ordered Sc0.5Al0.5N, slab model of the (001) surface, ~8 Å slab cut parallel to the {100} planes of the cubic parent structure by hybrid DFT (HSE06) => calculated min. direct gap 1.913 eV
CoNiCu2 in R-3m, (11-20) surface, 4.9 Å film by DFT (r2SCAN) => work function Φ 4.37 eV
BeMnSe2 in P-4m2 by AK13 => net spin moment 1.25 μB/atom
AlAu3Mn2 in P4mm, Cd_Au (next to 4 Al, 1 Au and 5 Mn), substituted fraction x = 1/12 by DFT (r2SCAN) => a 3.453 angstrom, length of lattice vector c 8.428 angstrom, mean distance between the dopant and its 10 nearest neighbours 2.883 angstrom, volume change per atom 1.346 %
AgCu5Pd2 in I4/mmm, neutral V_Pd, 32-site supercell, all Δμ = 0 relative to the elemental phases by AM05 (remark: doubtful: it includes the strain energy of another functional's geometry) => defect formation enthalpy ΔHf 2.16 eV
ordered In0.125Ga0.875Sb in Fmm2 by PET-OMat-S (machine-learned potential) => bulk modulus B0 41 GPa
AlAsIn4P4 in I-4m2 by hybrid DFT (HSE06) => calculated energy gap 1.57 eV
Sc4AuSe3 in P2/c, neutral H interstitial, 32-atom cell by DFT (LDA) => density of electronic states g(E) within roughly 0.4 eV on either side of the Fermi level 0.549 states/eV per atom